Task: estimate the vdW-DF3-opt1 result for BaSe3Si(001) surface (C2/m, #12) (21.3 Å film).
Answer: electron affinity 2.86 eV